PET-OMat-S (machine-learned potential) predicts that BaSrNi4 [Immm] has a bulk modulus of 57 GPa.